Simulation summary

We ran r²SCAN on Sn₃AuOs₈Ta₉Sb₆ (space group P31m) and found that its atomic volume is 20 Å³ per atom. We ran Boltzmann equation in PET-MAD, on a structure that the potential relaxed and DFT didn't on Ba₂Si₅N₈ (space group Pmn2₁) (temperature: 300) and found that its average phonon thermal conductivity at 300 K from Boltzmann transport with an ML potential is 8.90 W/m·K, its MLIP-BTE average κ_lat at 300 K with no isotope scattering is 9.01 W/m·K, its average phonon linewidth as a percentage of frequency at 300 K from a BTE calculation with a machine learning potential (MLP) is 0.74 %, its relative coherence contribution to the lattice thermal conductivity at 300 K (BTE, machine-learned potential) is 5.07 %, its four-phonon scattering fraction for heat-carrying phonons at 300 K (BTE, MLIP) is 3.5 % and its mean free path above which phonons carry half of the heat at 300 K (Boltzmann transport, machine-learned potential) is 73.9 nm. We ran r²SCAN on Sc₄CaB₄ON₂ (space group P3̄m1) and found that its formation energy with respect to competing phases is 124 meV per atom, its crystal binding energy relative to isolated atoms is 6.20 eV/atom and its D(EF) is 0.22 per eV per atom. When half-Heusler SnPdTi is calculated with Meep, on r²SCAN with the gap of HSE06, the extinction ratio of the wire-grid polariser at a wavelength of 365 nm is 33.2 dB and the wire-grid polarizer transmittance at 365 nm is 64 %.